Calculated properties

According to hybrid DFT (HSE06), Co on Al's site in GaAlSb2 (P-4m2) (an ordered alloy, with the pure elements as reservoirs) (remark: a hybrid suits this metal reservoir poorly; not checked against measurements) has a ΔH_f (E_F = E_VBM + E_g/2) of 0.73 eV, a thermodynamically stable charge state at E_F = E_VBM + E_g/2 of -1 e, a defect formation energy ΔH_D,q (q = 0, E_F = E_V) of 1.18 eV and a defect formation energy ΔH_D,q (q = -1, E_F = E_V) of 1.27 eV.
At the G0W0@ωB97X-D3(BJ)//ωB97X-D3(BJ) level, gaseous GeCl2(NCMe) (name: (acetonitrile)dichlorogermanium) shows an ionization energy of occupied level 1, counted from the highest, degenerate levels grouped of 9.3 eV, an ionization energy of occupied level 2, counted from the highest, degenerate levels grouped of 10.5 eV, an ionization energy of occupied level 3, counted from the highest, degenerate levels grouped of 10.8 eV, an ionization energy of occupied level 4, counted from the highest, degenerate levels grouped of 11.2 eV, an ionization energy of occupied level 5, counted from the highest, degenerate levels grouped of 11.7 eV and an ionization energy of occupied level 6, counted from the highest, degenerate levels grouped of 12.4 eV.
According to transition-state theory on r²SCAN+rVV10, the ligand transfer O* + SOF2 → O-SOF* + F*, which hands F to a top In atom (originally bonded to 5 O) on clean In2O3(111), bixbyite (D5_3) structure (in-plane supercell area: 1.78 nm2) (remark: not checked against measurements; a higher saddle may lie on the way) has a lg(r/s⁻¹) per free surface site at 250 °C, starting from the gas at a pressure of 1 Torr of 1.6 and a lg(r/s⁻¹) per free surface site at 350 °C, starting from the gas at a pressure of 1 Torr of 1.5.
According to r²SCAN+rVV10//rev-vdW-DF2, the reaction Ti(Cp)* → Ti(cyclo[CCHCHCHCH])* + H* on Si/Ti-terminated Ti5Si3(0001) (remark: the same calculation in rev-vdW-DF2 missed its lab check; run without spin, with rev-vdW-DF2's change with spin added) has a forward barrier E_a,fwd, referenced to the adsorbed reactant of 0.84 eV.
At the HSE06 on r²SCAN+rVV10 geometries level, Na/Ga co-doped rocksalt ZnO with 4.17% Na and 4.17% Ga on the cation sites (relaxed lattice parameters and positions (zero stress), one Zn44Na2Ga2O48 SQS, no configurational averaging) (remark: this method missed its lab check) shows a calculated band gap (counting any defect levels) of 2.74 eV.
At the harmonic transition-state theory on r²SCAN+rVV10//rev-vdW-DF2 level, the reaction AlH(CH3)2* → AlH(CH3)* + CH3* on Al/Ir-terminated IrAl(110) precovered with 7.8 CH3 per nm² (1.02 nm² cell) (remark: the same calculation in rev-vdW-DF2 missed its lab check on clean surfaces' barriers; an adsorbed state may be short-lived; the saddle has no imaginary mode on a rigid slab; the surface itself rearranges; the layer rearranges into a higher form than its reference, and a lower one may exist) shows a decadic logarithm of the forward rate coefficient in s⁻¹ at 200 °C of -8.4, a decadic logarithm of the forward rate coefficient in s⁻¹ at 300 °C of -5.2 and a decadic logarithm of the forward rate coefficient in s⁻¹ at 400 °C of -2.9.
At the DFT (r2SCAN) level, Al_Si + H near the 4H-SiC/SiO2 interface (polar faces) (5.9 Å deep in 4H-SiC, interface 1, Si-face (0001) 4H-SiC/SiO2) (remark: one site in one model; not checked against measurements) shows a H binding energy at fixed charge state q = 0 (free-atom reference, positive = bound) of 2.09 eV, a BE vs. free H atom (E_F at 4H-SiC VB edge, positive = bound) of 2.09 eV, an E_b vs. free H atom (E_F = E_v + E_g/2 in 4H-SiC, > 0 if bound) of 1.07 eV and a binding energy with respect to free atomic hydrogen for a Fermi level at the 4H-SiC conduction-band edge (positive means favourable) of -0.23 eV.
At the ωB97M-V//r²SCAN+rVV10 level, the reaction GeCl2(g) + Cl* → GeCl3* (insertion in a surface bond) at a surface Sn atom next to Ge on Cl-covered Ge(001)-2×1 (2.56 nm² simulation cell) (remark: not checked against measurements) shows an E_a (relative to the adsorbed state) of 0.53 eV, an E_TS relative to separated reactants of 0.10 eV, a reverse activation energy of 0.81 eV and an overall kinetic barrier (largest cumulative energy climb between any state and a later one) of 0.53 eV.
According to LAK on r²SCAN geometries, an O atom (bonded to 4 In; 2.61 Å from the defect) at interstitial H (charge +1; as a hydroxyl; nearest metals Zn at 2.4 Å, In at 2.6 Å, In at 2.7 Å, In at 3.0 Å and In at 3.1 Å) in amorphous In-Zn-O with In:Zn = 5:1 (remark: such values missed their lab check; a learned potential made the glass) has a ¹⁷O quadrupole coupling C_Q (eQV_zz/h) of 3.28 MHz.
According to PBE0-D3(BJ)//ωB97X-D3(BJ), the gas-phase dissociation Nb(SiMe3)Cl4 → NbCl4 + SiMe3 (remark: not checked against measurements) has a D_0 of 1.57 eV.
At the r²SCAN-D4//ωB97X-D3(BJ) level, HI oxidative addition at Rh(Me-amd)(CO)2 forming RhH(Me-amd)I(CO)2 in the gas phase (Me-amd: N,N'-dimethylacetamidinate) (remark: the same calculation in ωB97M-V missed its lab check on transition metals' reaction enthalpies; the path may end in a higher isomer of the product) shows an enthalpy of reaction at 298 K of -67.1 kJ mol⁻¹.
According to optB86b-vdW on r²SCAN geometries, vacancy-mediated migration of rhodium in platinum dialuminide (Fm-3m) (on the Al sublattice, in a pair with one Al vacancy) (remark: not checked against measurements) has a binding energy of the solute–vacancy pair (positive values mean binding) of 0.92 eV.